| crystal | symmetry | functional | energy separation between the two highest valence bands [eV] |
|---|---|---|---|
| Al2TeS4 | I4/m | r²SCAN | 1.15 |
| As4Ca3Si2 | C2/c, #15 | r²SCAN | 0.25 |
| B6O12TeZn4 | I-43m, #217 | r²SCAN | 0.00 |
| Ba2ZnAsP | Pmmn | r²SCAN+rVV10 | 0.33 |
| Mo2Se4Te2W | P3m1, #156 | r²SCAN+rVV10 | 0.49 |
| Sn5TeSe4 | I4 | r²SCAN+rVV10 | 0.29 |
| MgHgCd2Se4 | I-42m | r²SCAN+rVV10 | 0.00 |
| C17H15BrO2S | P-1, #2 | r²SCAN+rVV10 | 0.00 |
| BrGaO3Sr2 | P4/nmm, #129 | r²SCAN+rVV10 | 0.00 |
| Co2InNb2Sb | I-42d, #122 | r²SCAN | 0.00 |
| Ac2O6S | C2/c, #15 | r²SCAN | 0.00 |
| BaCl4Zn | Pnna, #52 | r²SCAN+rVV10 | 0.01 |